HSE06-D3(BJ)//r2SCAN+rVV10 run on a-SiO2 with an OH site density of 4.1 sites/nm², reaction Ru(chd)(CO)3 → Ru(chd)(CO)2* + CO (Ru(chd)(CO)3 = tricarbonyl(1,3-cyclohexadiene)ruthenium) at a full inhibitor layer of bis(dimethylamino)dimethylsilane (bound by SiMe2(NMe2)2 + H* → SiC4H12N* + C2H7N; 2.1 per nm²), less one molecule per cell,, 1.45 nm² of surface per supercell (remark: not checked against measurements; one patch of a glass that a learned potential made; the reference layer relaxed to a lower form; the slab has a lower form) finished: apparent activation energy relative to the separated reactants = 0.84 eV, activation barrier relative to the adsorbed state = 1.60 eV, transition-state energy difference between the inhibited and uninhibited surfaces (inhibited − uninhibited, each at its best site) = 0.05 eV, ΔE, separated reactants → adsorbed products = 0.61 eV, energy of the separated products relative to the separated reactants = 0.89 eV
optB88-vdW//r2SCAN+rVV10 run on bare W(110) slab, reaction Zr(NMe2)4 → C8H23N4Zr* + H* (by C-H scission; Zr(NMe2)4 = tetrakis(dimethylamido)zirconium) at a full inhibitor layer of acetic acid (bound by AcOH → C2H3O2* + ½ H2; 7.4 per nm²), 1.48 nm² of surface per supercell (remark: not checked against measurements; the inhibitors move aside, over an unknown barrier) finished: apparent activation energy relative to the separated reactants = 2.03 eV, activation barrier relative to the adsorbed state = 2.82 eV, transition-state energy difference between the inhibited and uninhibited surfaces (inhibited − uninhibited, each at its best site) = 5.12 eV, ΔE, separated reactants → adsorbed products = 0.83 eV
r2SCAN+rVV10 run on pristine (100) surface of TiN, reaction Ru(EtCp)2 → C14H17Ru* + H* (by C-H scission, on the surface's metal atoms; Ru(EtCp)2 = bis(ethylcyclopentadienyl)ruthenium) at a full inhibitor layer of butylamine (bound by BuNH2 → C4H10N* + ½ H2; 5.6 per nm²), 1.78 nm² of surface per supercell (remark: not checked against measurements; a higher saddle may lie on the way; from a constrained structure, not a true saddle; other bonds change too) finished: apparent activation energy relative to the separated reactants = 2.33 eV, transition-state energy difference between the inhibited and uninhibited surfaces (inhibited − uninhibited, each at its best site) = 2.01 eV
RPBE//r2SCAN+rVV10 run on bare Ru(0001) slab, reaction Ru(dmpd)2 → C14H21Ru* + H* (by C-H scission; Ru(dmpd)2 = bis(2,4-dimethylpentadienyl)ruthenium), 1.01 nm² of surface per supercell (remark: r2SCAN+rVV10 missed its lab check on barriers; crowded by its periodic images) finished: apparent activation energy relative to the separated reactants = 0.56 eV
r2SCAN+rVV10 run on methylated silica glass (SiCOH) with three Si atoms for every two methyl groups (simulation cell Si27C18O45H54), reaction Si-CH3 + H2S → Si-SH + CH4 of one molecule with one Si-CH3 bond, for one representative 1.84 Å Si–C bond, attacked Si coordinated by 3 O and 1 C, leaving C by 3 H and 1 Si, at 111°, 111° and 111° to the breaking bond (remark: barely checked against measurements; the glass is a bond-switching model; probably about 0.2 eV too low, to judge by coupled cluster on molecules) finished: saddle-point energy (isolated molecule + pristine glass taken as zero) = 2.22 eV, activation energy Ea from the lowest-energy pre-reaction state at the bond = 2.35 eV
rev-vdW-DF2//r2SCAN+rVV10 run on a-TiO2 with an OH site density of 4.1 sites/nm², reaction [C6H6N]* + Ru(tmm)(CO)3 → [C6H6N]Ru(tmm)(CO)2* + CO (Ru(tmm)(CO)3 = tricarbonyl(trimethylenemethane)ruthenium) at a full inhibitor layer of aniline (bound by aniline + OH* → C6H6N* + H2O; 2.7 per nm²), less one molecule per cell,, 1.46 nm² of surface per supercell (remark: not checked against measurements; from a constrained structure, not a true saddle; one patch of a glass that a learned potential made) finished: apparent activation energy relative to the separated reactants = 1.25 eV, activation barrier relative to the adsorbed state = 1.89 eV
optB88-vdW//r2SCAN+rVV10 run on a-Al2O3 with an OH site density of 7.2 sites/nm², reaction [C5H7O2]* + MoCp2H2 → H* + [C5H7O2]MoH(C5H5)2 (MoCp2H2 = bis(cyclopentadienyl)dihydridomolybdenum) at a full inhibitor layer of acetylacetone (enol) (bound by Hacac + OH* → C5H7O2* + H2O; 3.6 per nm²), 1.11 nm² of surface per supercell (remark: not checked against measurements; from a constrained structure, not a true saddle; one patch of a glass that a learned potential made; the slab has a lower form) finished: apparent activation energy relative to the separated reactants = 7.88 eV, activation barrier relative to the adsorbed state = 8.69 eV
HSE06-D3(BJ)//r2SCAN+rVV10 run on amorphous MoO3 with 4.1 OH per nm² (a model of molybdenum's native oxide), reaction O-H* + MoO2Cl2 → O-MoO2Cl* + HCl at a full inhibitor layer of butylphosphonic acid (bound by BuPO3H2 + OH* → PC4H10O3* + H2O; 3.4 per nm²), less one molecule per cell,, 1.46 nm² cell (remark: not checked against measurements; from a constrained structure, not a true saddle; one patch of a glass that a learned potential made; the products lie above the transition state; the reference layer relaxed to a lower form) finished: apparent activation energy relative to the separated reactants = 0.24 eV, transition-state energy difference between the inhibited and uninhibited surfaces (inhibited − uninhibited, each at its best site) = -0.02 eV
ωB97M-V//r2SCAN+rVV10 run on amorphous Si3N4 film surface with NH2 and NH site densities of 4.3 and 4.3 nm⁻², respectively, reaction [C4H10N]H* + Hf(NMe2)4 → [C4H10N]Hf(NMe2)3* + HNMe2 (Hf(NMe2)4 = tetrakis(dimethylamido)hafnium) at a full inhibitor layer of butylamine (bound by BuNH2 → C4H11N*; 1.7 per nm²), less one molecule per cell,, 1.16 nm² of surface per supercell (remark: not checked against measurements; its edge-sharing tetrahedra may be unusually reactive; one patch of a glass that a learned potential made; the slab has a lower form) finished: apparent activation energy relative to the separated reactants = -0.67 eV, activation barrier relative to the adsorbed state = 1.12 eV, ΔE, separated reactants → adsorbed products = -1.69 eV, energy of the separated products relative to the separated reactants = -0.17 eV
HSE06-D3(BJ)//r2SCAN+rVV10 run on amorphous HfO2 with 6.7 OH per nm², reaction O-H* + HfCp2Me2 → O-Hf(C5H5)2Me* + CH4 (HfCp2Me2 = bis(cyclopentadienyl)dimethylhafnium) at a full inhibitor layer of (dimethylamino)trimethylsilane (bound by SiMe3(NMe2) + H* → SiC3H9* + C2H7N; 2.5 per nm²), 1.19 nm² cell (remark: not checked against measurements; one patch of a glass that a learned potential made) finished: apparent activation energy relative to the separated reactants = 1.35 eV, activation barrier relative to the adsorbed state = 2.22 eV, transition-state energy difference between the inhibited and uninhibited surfaces (inhibited − uninhibited, each at its best site) = 1.83 eV, ΔE, separated reactants → adsorbed products = -0.86 eV, energy of the separated products relative to the separated reactants = -0.70 eV
rev-vdW-DF2 on r2SCAN+rVV10 geometries run on Si44N62H26 supercell representing amorphous SiN:H with 20 at% H, reaction Si-N + NH3 → Si-NH2 + H-N of one molecule with one Si-N bond, representative scissile bond of 1.75 Å, attacked Si center 4-fold coordinated by N, departing N 3-fold by Si, angled 116° and 125° from that bond (remark: barely checked against measurements; the glass is a bond-switching model; probably about 0.2 eV too low, to judge by coupled cluster on molecules; the attacked bond doesn't fully break) finished: saddle-point energy (isolated molecule + pristine glass taken as zero) = 2.94 eV, activation energy Ea from the lowest-energy pre-reaction state at the bond = 3.04 eV
r2SCAN on r2SCAN+rVV10 geometries run on OSG network (SiCOH) of composition Si22C22O33H66 with as many CH3 groups as silicon atoms, reaction Si-CH3 + HCl → Si-Cl + CH4 of one molecule with one Si-CH3 bond, for one 1.84 Å Si–C bond selected for low transition-state energy, attacked Si coordinated by 3 O and 1 C, leaving C by 3 H and 1 Si, at 111°, 111° and 112° to the breaking bond (remark: barely checked against measurements; the glass is a bond-switching model; probably about 0.2 eV too low, to judge by coupled cluster on molecules) finished: saddle-point energy (isolated molecule + pristine glass taken as zero) = 1.43 eV, activation energy Ea from the lowest-energy pre-reaction state at the bond = 1.71 eV
optB88-vdW//r2SCAN+rVV10 run on amorphous Si2N2O (1.7 NH2/nm², 3.4 OH/nm², 3.4 NH/nm²), reaction O-H* + Ru(tmm)(CO)3 → O-Ru(CO)3(tmm·H)* (Ru(tmm)(CO)3 = tricarbonyl(trimethylenemethane)ruthenium) at a full inhibitor layer of (dimethylamino)trimethylsilane (bound by SiMe3(NMe2) + H* → SiC3H9* + C2H7N; 2.5 per nm²), less one molecule per cell,, 1.18 nm² of surface per supercell (remark: not checked against measurements; its edge-sharing tetrahedra may be unusually reactive; one patch of a glass that a learned potential made; the slab has a lower form) finished: apparent activation energy relative to the separated reactants = 1.46 eV, activation barrier relative to the adsorbed state = 2.25 eV, transition-state energy difference between the inhibited and uninhibited surfaces (inhibited − uninhibited, each at its best site) = 1.35 eV, ΔE, separated reactants → adsorbed products = 0.37 eV
optB88-vdW//r2SCAN+rVV10 run on bare Cu(111) slab, reaction Zr(NMe2)4 → C8H23N4Zr* + H* (by C-H scission; Zr(NMe2)4 = tetrakis(dimethylamido)zirconium) at a full inhibitor layer of butanethiol (bound by BuSH → C4H9S* + ½ H2; 6.1 per nm²), 1.48 nm² of surface per supercell (remark: not checked against measurements; a surface atom is drawn up, over an unknown barrier; from a constrained structure, not a true saddle) finished: apparent activation energy relative to the separated reactants = 2.36 eV, activation barrier relative to the adsorbed state = 3.04 eV, transition-state energy difference between the inhibited and uninhibited surfaces (inhibited − uninhibited, each at its best site) = 3.21 eV
rev-vdW-DF2//r2SCAN+rVV10 run on bare Mo(110) slab, reaction Mo(CO)6 → Mo(CO)5* + CO* at a full inhibitor layer of butylphosphonic acid (bound by BuPO3H2 → PC4H10O3* + ½ H2; 5.9 per nm²), 1.54 nm² of surface per supercell (remark: not checked against measurements; a surface atom is drawn up, over an unknown barrier; from a constrained structure, not a true saddle; the inhibitors move aside, over an unknown barrier) finished: apparent activation energy relative to the separated reactants = 7.46 eV, transition-state energy difference between the inhibited and uninhibited surfaces (inhibited − uninhibited, each at its best site) = 12.08 eV
HSE06-D3(BJ)//r2SCAN+rVV10 run on Cu2O(100) with 5.6 bridging OH/nm² (model of native copper oxide), reaction [C5H7O2]* + Hf(NMe2)4 → NMe2* + [C5H7O2]Hf(NMe2)3* (Hf(NMe2)4 = tetrakis(dimethylamido)hafnium) at a full inhibitor layer of acetylacetone (enol) (bound by Hacac + OH* → C5H7O2* + H2O; 2.8 per nm²), 1.43 nm² of surface per supercell (remark: not checked against measurements; from a constrained structure, not a true saddle) finished: apparent activation energy relative to the separated reactants = 1.55 eV, activation barrier relative to the adsorbed state = 2.20 eV